{"compound": "Ag diffusion along the Σ17 (410)[001] symmetric tilt grain boundary in fcc Cu", "method": "r²SCAN", "remark": "this method missed its lab check", "total activation energy for diffusion along [1-40] [eV]": 2.11}
{"compound": "C diffusion along the coincidence interface of Cu(111) with Si-terminated 3C-SiC(111)", "system": "matched at 13:9 surface cells, rotated by 13.9°, SiC strained by -1.4% and -1.4%", "method": "RPBE", "remark": "the same calculation in r2SCAN missed its lab check; an idealized interface", "total activation energy for diffusion along [-101] [eV]": 0.75, "total activation energy for diffusion along [1-21] [eV]": 0.75, "activation energy difference relative to bulk diffusion, along the easiest direction [eV]": -0.31, "lowest grain-boundary diffusion activation energy relative to bulk, including the segregation energy [eV]": -0.74}
{"compound": "C diffusion along the coincidence interface of W(001) with TiN(001)", "system": "lattices matched 8:9 by surface cells, in-plane rotation 45°, TiN lattice strained to fit by -0.2% and -0.2%", "method": "RPBE", "remark": "the same calculation in r2SCAN missed its lab check; an idealized interface", "total activation energy for diffusion along [010] [eV]": 1.81, "total activation energy for diffusion along [-100] [eV]": 1.81, "activation energy difference relative to bulk diffusion, along the easiest direction [eV]": 0.33, "lowest grain-boundary diffusion activation energy relative to bulk, including the segregation energy [eV]": -2.13}
{"compound": "Ti diffusion along the Σ17 (530)[001] symmetric tilt grain boundary in bcc Mo", "method": "RPBE", "remark": "the same calculation in r2SCAN missed its lab check", "total activation energy for diffusion along [001] [eV]": 2.57, "total activation energy for diffusion along [3-50] [eV]": 2.84}
{"compound": "Al diffusion along the coincidence interface of Cu(111) with N-terminated wurtzite AlN(000-1)", "system": "lattices matched 13:9 by surface cells, in-plane rotation 13.9°, AlN lattice strained to fit by -2.2% and -2.2%", "method": "r²SCAN", "remark": "this method missed its lab check; an idealized interface; the cell's two interfaces act on each other across the thin layer", "total activation energy for diffusion along [-101] [eV]": 1.04, "total activation energy for diffusion along [1-21] [eV]": 1.04}
{"compound": "C diffusion along the coincidence interface of Mo(110) with bcc Ta(110)", "system": "9:8 lattice match, 19.5° rotation, strains of 1.1% and 1.1% in Ta", "method": "r²SCAN", "remark": "this method missed its lab check; an idealized interface; metastable, as the host can rebuild around the defect; the defect probably lies lower away from the interface; an atom of the conductor has entered the other material", "total activation energy for diffusion along [-111] [eV]": 1.39, "total activation energy for diffusion along [1-12] [eV]": 1.39, "activation energy difference relative to bulk diffusion, along the easiest direction [eV]": 0.07, "lowest grain-boundary diffusion activation energy relative to bulk, including the segregation energy [eV]": -1.34}
{"compound": "silver interfacial diffusion at the coincidence-lattice interface of Cu(111) against Ru(0001)", "system": "13:12 lattice match, 16.1° rotation, strains of -2.7% and -2.7% in Ru", "method": "GGA-PBEsol", "remark": "the same calculation in r2SCAN missed its lab check; an idealized interface", "total activation energy for diffusion along [-101] [eV]": 1.67, "total activation energy for diffusion along [1-21] [eV]": 1.67, "activation energy difference relative to bulk diffusion, along the easiest direction [eV]": -0.25, "lowest grain-boundary diffusion activation energy relative to bulk, including the segregation energy [eV]": -0.29}
{"compound": "volume diffusion of calcium in rhodium", "method": "GGA-PBEsol", "remark": "the same calculation in r2SCAN missed its lab check", "Q (formation + migration) [eV]": 3.51}
{"compound": "Co diffusion in bulk hcp Ru", "method": "RPBE", "remark": "the same calculation in r2SCAN missed its lab check", "Q (formation + migration) [eV]": 4.58}
{"compound": "Ti diffusion along the fcc Al Σ3[1-10](112) STGB", "method": "r²SCAN", "remark": "this method missed its lab check", "total activation energy for diffusion along [1-10] [eV]": 1.67, "total activation energy for diffusion along [11-1] [eV]": 2.00, "activation energy difference relative to bulk diffusion, along the easiest direction [eV]": -0.65, "lowest grain-boundary diffusion activation energy relative to bulk, including the segregation energy [eV]": -0.84}
{"compound": "Ir self-diffusion along the coincidence interface of Ir(111) with O-terminated α-quartz SiO2(0001)", "system": "lattices matched 13:4 by surface cells, in-plane rotation 13.9°, SiO2 lattice strained to fit by -0.4% and -0.4%", "method": "GGA-PBEsol", "remark": "the same calculation in r2SCAN missed its lab check; an idealized interface; metastable, as the host can rebuild around the defect", "total activation energy for diffusion along [-101] [eV]": 2.68, "total activation energy for diffusion along [1-21] [eV]": 2.68, "activation energy difference relative to bulk diffusion, along the easiest direction [eV]": -2.03}
{"compound": "Sn diffusion along the coincidence interface of Ru(0001) with Ti-terminated TiN(111)", "system": "matched at 16:13 surface cells, rotated by 13.9°, TiN strained by 0.3% and 0.3%", "method": "r²SCAN", "remark": "this method missed its lab check; an idealized interface", "total activation energy for diffusion along [2-1-10] [eV]": 3.78, "total activation energy for diffusion along [01-10] [eV]": 3.78, "activation energy difference relative to bulk diffusion, along the easiest direction [eV]": -1.00, "lowest grain-boundary diffusion activation energy relative to bulk, including the segregation energy [eV]": -1.77}
{"compound": "Cl diffusion along the coincidence interface of Cu(111) with Ta-terminated rock-salt TaN(111)", "system": "lattices matched 13:9 by surface cells, in-plane rotation 13.9°, TaN lattice strained to fit by -2.3% and -2.3%", "method": "RPBE", "remark": "the same calculation in r2SCAN missed its lab check; an idealized interface", "total activation energy for diffusion along [-101] [eV]": 1.40, "total activation energy for diffusion along [1-21] [eV]": 1.40, "activation energy difference relative to bulk diffusion, along the easiest direction [eV]": 0.15, "lowest grain-boundary diffusion activation energy relative to bulk, including the segregation energy [eV]": -0.57}
{"compound": "grain boundary diffusion of Re along the Σ5 (310)[001] symmetric tilt grain boundary in fcc Ir", "method": "GGA-PBEsol", "remark": "the same calculation in r2SCAN missed its lab check", "total activation energy for diffusion along [001] [eV]": 2.75}
{"compound": "interfacial diffusion of Sb at the Rh(111)/α-Al2O3(0001) coincidence interface with Al termination", "system": "lattices matched 3:1 by surface cells, in-plane rotation 30°, Al2O3 lattice strained to fit by -2.2% and -2.2%", "method": "r²SCAN", "remark": "this method missed its lab check; an idealized interface; the cell's two interfaces act on each other across the thin layer", "total activation energy for diffusion along [-101] [eV]": 2.44, "total activation energy for diffusion along [1-21] [eV]": 2.44, "activation energy difference relative to bulk diffusion, along the easiest direction [eV]": -0.92, "lowest grain-boundary diffusion activation energy relative to bulk, including the segregation energy [eV]": -1.85}
{"compound": "F diffusion along the coincidence interface of Rh(111) with bcc Ta(110)", "system": "6:5 lattice match, 19.5° rotation, strains of -0.4% and -2.4% in Ta", "method": "r²SCAN", "remark": "this method missed its lab check; an idealized interface; metastable, as the host can rebuild around the defect", "total activation energy for diffusion along [1-21] [eV]": 2.04}
{"compound": "in-plane Ti diffusion along the coincidence interface between Ir(111) and Si-terminated 3C-SiC(111)", "system": "lattices matched 4:3 by surface cells, in-plane rotation 30°, SiC lattice strained to fit by 1.9% and 1.9%", "method": "GGA-PBEsol", "remark": "the same calculation in r2SCAN missed its lab check; an idealized interface", "total activation energy for diffusion along [-101] [eV]": 4.36, "total activation energy for diffusion along [1-21] [eV]": 4.36, "activation energy difference relative to bulk diffusion, along the easiest direction [eV]": -0.44, "lowest grain-boundary diffusion activation energy relative to bulk, including the segregation energy [eV]": -0.68}
{"compound": "host-atom diffusion along the Σ9 (114)[1-10] symmetric tilt CSL boundary in Au (fcc)", "method": "RPBE", "remark": "the same calculation in r2SCAN missed its lab check", "total activation energy for diffusion along [1-10] [eV]": 0.44, "total activation energy for diffusion along [22-1] [eV]": 0.59}
{"compound": "N diffusion along the (10-11)[1-210] symmetric tilt grain boundary in hcp Ti", "method": "RPBE", "remark": "the same calculation in r2SCAN missed its lab check", "total activation energy for diffusion along [1-210] [eV]": 2.00, "total activation energy for diffusion along [10-1-2] [eV]": 2.27, "activation energy difference relative to bulk diffusion, along the easiest direction [eV]": -0.30, "lowest grain-boundary diffusion activation energy relative to bulk, including the segregation energy [eV]": -0.35}
{"compound": "silicon diffusion along the coincidence-site-lattice interface between iridium (111) and nitrogen-terminated TiN(111)", "system": "lattices matched 16:13 by surface cells, in-plane rotation 13.9°, TiN lattice strained to fit by 0.8% and 0.8%", "method": "r²SCAN", "remark": "this method missed its lab check; an idealized interface", "total activation energy for diffusion along [-101] [eV]": 1.78, "total activation energy for diffusion along [1-21] [eV]": 1.78, "activation energy difference relative to bulk diffusion, along the easiest direction [eV]": -1.44, "lowest grain-boundary diffusion activation energy relative to bulk, including the segregation energy [eV]": -2.85}
{"compound": "Ti diffusion along the Σ3(111)[1-10] symmetric tilt GB in bcc W", "method": "GGA-PBEsol", "remark": "the same calculation in r2SCAN missed its lab check", "total activation energy for diffusion along [1-10] [eV]": 2.50, "total activation energy for diffusion along [11-2] [eV]": 2.50, "activation energy difference relative to bulk diffusion, along the easiest direction [eV]": -2.79, "lowest grain-boundary diffusion activation energy relative to bulk, including the segregation energy [eV]": -2.61}
{"compound": "tin diffusion along the coincidence-site-lattice interface between copper (111) and titanium-terminated TiN(111)", "system": "lattices matched 4:3 by surface cells, in-plane rotation 30°, TiN lattice strained to fit by -2.4% and -2.4%", "method": "r²SCAN", "remark": "this method missed its lab check; an idealized interface", "total activation energy for diffusion along [-101] [eV]": 1.46, "total activation energy for diffusion along [1-21] [eV]": 1.46, "activation energy difference relative to bulk diffusion, along the easiest direction [eV]": -0.21, "lowest grain-boundary diffusion activation energy relative to bulk, including the segregation energy [eV]": -0.57}
{"compound": "boron diffusion along the coincidence-site-lattice interface between rhodium (111) and titanium-terminated TiN(111)", "system": "lattices matched 16:13 by surface cells, in-plane rotation 13.9°, TiN lattice strained to fit by -0.4% and -0.4%", "method": "r²SCAN", "remark": "this method missed its lab check; an idealized interface", "total activation energy for diffusion along [-101] [eV]": 1.93, "total activation energy for diffusion along [1-21] [eV]": 1.93, "activation energy difference relative to bulk diffusion, along the easiest direction [eV]": -0.24, "lowest grain-boundary diffusion activation energy relative to bulk, including the segregation energy [eV]": -0.51}
{"compound": "S diffusion along the Σ11 (113)[1-10] symmetric tilt grain boundary in fcc Ag", "method": "GGA-PBEsol", "remark": "the same calculation in r2SCAN missed its lab check", "total activation energy for diffusion along [1-10] [eV]": 1.16, "total activation energy for diffusion along [33-2] [eV]": 1.41, "activation energy difference relative to bulk diffusion, along the easiest direction [eV]": -0.23, "lowest grain-boundary diffusion activation energy relative to bulk, including the segregation energy [eV]": -0.36}